Simulation summary

cubic intermetallic LiLuPdSn [F-43m], on the lattice of LiLuNiSn by HSE06 hybrid DFT -> calculated lowest direct bandgap 1.255 eV